Calculated properties

r²SCAN+rVV10 gives a top Sn atom (originally bonded to 6 F) carrying 1 N2H4 on (001) SnF4 (1.65 nm² cell) a Bader charge of the Sn atom of 2.73 e, a Q_Bader(ligands, total) of 0.34 e, an outward relaxation of the Sn atom of 0.03 Å, a length of the shortest bond between Sn and a surface atom of 2.09 Å and a number of surface atoms still bonded to the Sn atom of 5.
DFT-r2SCAN predicts that a Sn-on-Al substitution in cubic ordered AlSb0.125As0.875 [F-43m] (an ordered alloy, on the 16e site with 4 As neighbours at a mean 2.48 Å) has a Bader charge of the Sn atom in charge state +1 of 0.87 e.
DFT-r2SCAN gives a Sn-on-P substitution in cubic ordered In0.25Al0.75P [P-43m] (an ordered alloy) a Bader charge of the Sn atom in charge state 0 of -1.48 e and a Bader charge of the Sn atom in charge state -1 of -1.67 e.
DFT-r2SCAN gives Sn on Ba's site in rhombohedral BaTiO3 [R3m] a Bader charge of the Sn atom in charge state +2 of 2.38 e and a Bader charge of the Sn atom in charge state 0 of 1.45 e.
DFT-r2SCAN gives a Sn-on-Zn substitution in cubic ordered Mg0.125Zn0.875Se [F-43m] (an ordered alloy, on the 4b site with 4 Se neighbours at a mean 2.47 Å) a Bader charge of the Sn atom in charge state +2 of 1.33 e, a Bader charge of the Sn atom in charge state +1 of 1.07 e and a Bader charge of the Sn atom in charge state 0 of 0.92 e.
r²SCAN+rVV10 predicts that a top Sn atom (originally bonded to 5 O and 1 F) carrying 1 I (the surface has 1 F fewer) on rutile SnO2(110) fluorinated to a coverage of 9.3 F atoms/nm² (1.29 nm² cell) (remark: sensitive to the slab's thickness) has a Bader charge of the Sn atom of 2.31 e, an outward relaxation of the Sn atom of 0.09 Å, a length of the shortest bond between Sn and a surface atom of 2.11 Å and a number of surface atoms still bonded to the Sn atom of 5.